DFT results

crystal, space group, system, theory, result
double perovskite Ba₂ScNbO₆, -, "(110) surface, a half layer of O termination above a half layer of O and Ba₂ScNbO₂, from the bulk band edges", DFT-r2SCAN, ionization potential (IP) 6.4 eV
niobium trisulfide-HP, P2₁/m, "(101) surface, S termination above a half layer of S and NbS", r2SCAN+rVV10, "shift of the outer S atoms toward the vacuum, relative to the slab midplane -0.07 Å"
1T-zirconium disulfide, P3̄m1, "neodymium atom occupying a zirconium lattice site, at the allowed chemical potentials that minimize its formation energy", r2SCAN+rVV10 with HSE06 band edges, defect formation energy at the valence band maximum (q = +3) 1.45 eV; defect formation energy at the valence band maximum (q = +2) 2.07 eV; defect formation energy at the valence band maximum (q = +1) 2.39 eV; defect formation energy at the valence band maximum (q = -1) 2.47 eV
CsCuS₄, P2₁2₁2₁, "sulfur vacancy defect, 4a site at (0.18, 0.9, 0.1)", DFT-HSE06, (+/0) donor level above the valence band 0.12 eV; (+/0) donor level below the conduction band 2.72 eV; (0/-) acceptor level above the valence band 1.99 eV; (0/-) acceptor level below the conduction band 0.85 eV; (-/2-) double acceptor level above the valence band 2.16 eV; (-/2-) double acceptor level below the conduction band 0.68 eV
CuGaSeS, I212121, N on Se's site, r2SCAN with HSE06 band edges, (0/-) acceptor level above the valence band 0.06 eV; (0/-) acceptor level below the conduction band 1.68 eV
C2H5IN6PbS, P21/c, -, r2SCAN+rVV10, E_exf 24.2 meV/Å^2; layer exfoliation energy (ΔE_exf) 34 meV/atom; ionisation energy I of the free-standing layer 5.28 eV; monolayer electron affinity χ 1.95 eV
Cu0.75Ag0.25InTe2, I-42d, random alloy, r2SCAN+rVV10, average Cu–Te nearest-neighbor distance 2.58 Å; average Ag–Te nearest-neighbor distance 2.75 Å
α-quartz SiO2, P3221, F on O's site next to Sn on Si's site, PBE0, (+/0) donor level above the valence band 4.20 eV